First-principles data

3C-SiC [F-43m, no. 216], hafnium diffusing interstitially, net charge +4 by HSE06 -> migration barrier (in all three dimensions) 2.63 eV